Formula & Symmetry & Case & Method & Result \\
\hline
magnesium cadmium selenide (Mg2Cd3Se5) & I-4m2, #119 & (0 0 1)-oriented surface & r2SCAN+rVV10 & surface energy σ 0.61 J m⁻² \\
AlGeSe3 & P-31m, #162 & - & DFT (r2SCAN) & calculated band gap Eg 1.78 eV \\
chalcopyrite silver gallium ditelluride & - & - & DFT (r2SCAN) & magnetic moment 0.00 μB/atom \\
Sc2Ni2Si & Immm & (001) surface, no spin & DFT (r2SCAN) & electron work function 2.50 eV \\